Simulation summary

ScPtAl (space group Pnma), neutral Al interstitial, 24-atom cell
functional: DFT-HSE06
near-Fermi-level density of states (DOS, window half-width ≈ 0.4 eV): 0.385 states/eV per atom

O4 Sn1 Sr2 (space group P42/ncm), point defect Ge_O (site 1 of 3), 1/16 substitution
functional: DFT-PBEsol
remark: doubtful
total spin magnetic moment of the cell: 0.375 Bohr magnetons
highest spin magnetic moment among all atomic sites: 0.200 Bohr magnetons

Ca3AgIn2 (space group P4/mmm), (110) surface, 13.1 Å film
functional: DFT-HSE06
theoretical E_gap: 0.00 eV

Ac1 O6 Sc1 Te1 (space group P312), (11-20) slab, film 5.4 angstroms in thickness
functional: r2SCAN+rVV10
electron affinity: 4.06 eV